First-principles data

1. FrCoVF6 in No. 12: r2SCAN+U shifted to the HSE06 gap energy at which direct absorption first reaches 1 per micrometre 4.21 eV, computed excess of the optical onset over the energy gap 0.78 eV, energy at which direct absorption first reaches 10 per micrometre 6.95 eV, absorption coefficient at 589 nm from direct transitions 0.00 per μm, maximum theoretical PV efficiency for a 0.5-micrometer-thick absorber (direct absorption only) 0.3 %
2. CsNaPtBr6 in P312: r2SCAN+rVV10 shifted to the HSE06 gap energy at which direct absorption first reaches 1 per micrometre 3.00 eV, computed excess of the optical onset over the energy gap 0.07 eV, energy at which direct absorption first reaches 10 per micrometre 3.15 eV, absorption coefficient at 589 nm from direct transitions 0.00 per μm, maximum theoretical PV efficiency for a 0.5-micrometer-thick absorber (direct absorption only) 4.7 %
3. K2Cu(SO4)Cl2 in No. 62: r2SCAN shifted to the HSE06 gap energy at which direct absorption first reaches 1 per micrometre 4.46 eV, computed excess of the optical onset over the energy gap 1.03 eV, energy at which direct absorption first reaches 10 per micrometre 4.86 eV, absorption coefficient at 589 nm from direct transitions 0.00 per μm, maximum theoretical PV efficiency for a 0.5-micrometer-thick absorber (direct absorption only) 0.2 %
4. Sr2Sc2(B2O5)(BO3)2 in No. 2: r2SCAN shifted to the HSE06 gap energy at which direct absorption first reaches 1 per micrometre 6.65 eV, computed excess of the optical onset over the energy gap 0.18 eV, energy at which direct absorption first reaches 10 per micrometre 6.95 eV, absorption coefficient at 589 nm from direct transitions 0.00 per μm, maximum theoretical PV efficiency for a 0.5-micrometer-thick absorber (direct absorption only) 0.0 %
5. Rb3BaBi(P2O7)2 in No. 4: r2SCAN shifted to the HSE06 gap energy at which direct absorption first reaches 1 per micrometre 6.43 eV, computed excess of the optical onset over the energy gap 0.06 eV, energy at which direct absorption first reaches 10 per micrometre 6.47 eV, absorption coefficient at 589 nm from direct transitions 0.00 per μm, maximum theoretical PV efficiency for a 0.5-micrometer-thick absorber (direct absorption only) 0.0 %
6. CsCePdCl6 in No. 5: r2SCAN+U shifted to the HSE06 gap energy at which direct absorption first reaches 1 per micrometre 2.81 eV, computed excess of the optical onset over the energy gap 0.03 eV, energy at which direct absorption first reaches 10 per micrometre 4.81 eV, absorption coefficient at 589 nm from direct transitions 0.00 per μm, maximum theoretical PV efficiency for a 0.5-micrometer-thick absorber (direct absorption only) 1.3 %
7. Li2Mn(SO4)2·2H2O in No. 14: r2SCAN+U+rVV10 shifted to the HSE06 gap energy at which direct absorption first reaches 1 per micrometre 6.70 eV, computed excess of the optical onset over the energy gap 0.54 eV, energy at which direct absorption first reaches 10 per micrometre 8.90 eV, absorption coefficient at 589 nm from direct transitions 0.00 per μm, maximum theoretical PV efficiency for a 0.5-micrometer-thick absorber (direct absorption only) 0.0 %
8. AmOF in No. 166: r2SCAN shifted to the HSE06 gap energy at which direct absorption first reaches 1 per micrometre 3.52 eV, computed excess of the optical onset over the energy gap 0.00 eV, energy at which direct absorption first reaches 10 per micrometre 3.77 eV, absorption coefficient at 589 nm from direct transitions 0.00 per μm, maximum theoretical PV efficiency for a 0.5-micrometer-thick absorber (direct absorption only) 1.2 %
9. C11H8N4O7 in No. 2: r2SCAN+rVV10 shifted to the HSE06 gap energy at which direct absorption first reaches 1 per micrometre 2.85 eV, computed excess of the optical onset over the energy gap 0.10 eV, energy at which direct absorption first reaches 10 per micrometre 2.91 eV, absorption coefficient at 589 nm from direct transitions 0.00 per μm, maximum theoretical PV efficiency for a 0.5-micrometer-thick absorber (direct absorption only) 6.4 %
10. FrK2F3 in No. 164: r2SCAN shifted to the HSE06 gap energy at which direct absorption first reaches 1 per micrometre 7.31 eV, computed excess of the optical onset over the energy gap 0.19 eV, energy at which direct absorption first reaches 10 per micrometre 8.32 eV, absorption coefficient at 589 nm from direct transitions 0.00 per μm, maximum theoretical PV efficiency for a 0.5-micrometer-thick absorber (direct absorption only) 0.0 %
11. BiMg2VO6 in No. 63: r2SCAN shifted to the HSE06 gap energy at which direct absorption first reaches 1 per micrometre 4.70 eV, computed excess of the optical onset over the energy gap 0.01 eV, energy at which direct absorption first reaches 10 per micrometre 5.11 eV, absorption coefficient at 589 nm from direct transitions 0.00 per μm, maximum theoretical PV efficiency for a 0.5-micrometer-thick absorber (direct absorption only) 0.0 %
12. FrCrP2S7 in No. 5: r2SCAN+rVV10 shifted to the HSE06 gap energy at which direct absorption first reaches 1 per micrometre 3.16 eV, computed excess of the optical onset over the energy gap 0.06 eV, energy at which direct absorption first reaches 10 per micrometre 3.75 eV, absorption coefficient at 589 nm from direct transitions 0.00 per μm, maximum theoretical PV efficiency for a 0.5-micrometer-thick absorber (direct absorption only) 2.9 %
13. FrVTeO6 in No. 74: r2SCAN shifted to the HSE06 gap energy at which direct absorption first reaches 1 per micrometre 2.97 eV, computed excess of the optical onset over the energy gap 0.12 eV, energy at which direct absorption first reaches 10 per micrometre 3.15 eV, absorption coefficient at 589 nm from direct transitions 0.00 per μm, maximum theoretical PV efficiency for a 0.5-micrometer-thick absorber (direct absorption only) 5.0 %
14. C12H15N7O2 in No. 11: r2SCAN+rVV10 shifted to the HSE06 gap energy at which direct absorption first reaches 1 per micrometre 4.27 eV, computed excess of the optical onset over the energy gap 0.19 eV, energy at which direct absorption first reaches 10 per micrometre 4.43 eV, absorption coefficient at 589 nm from direct transitions 0.00 per μm, maximum theoretical PV efficiency for a 0.5-micrometer-thick absorber (direct absorption only) 0.0 %
15. Sr6BiAl(BO3)6 in R-3: r2SCAN shifted to the HSE06 gap energy at which direct absorption first reaches 1 per micrometre 5.59 eV, computed excess of the optical onset over the energy gap 0.03 eV, energy at which direct absorption first reaches 10 per micrometre 5.63 eV, absorption coefficient at 589 nm from direct transitions 0.00 per μm, maximum theoretical PV efficiency for a 0.5-micrometer-thick absorber (direct absorption only) 0.0 %
16. SrCuMgF6 in No. 163: r2SCAN shifted to the HSE06 gap energy at which direct absorption first reaches 1 per micrometre 4.48 eV, computed excess of the optical onset over the energy gap 0.05 eV, energy at which direct absorption first reaches 10 per micrometre 7.54 eV, absorption coefficient at 589 nm from direct transitions 0.00 per μm, maximum theoretical PV efficiency for a 0.5-micrometer-thick absorber (direct absorption only) 0.0 %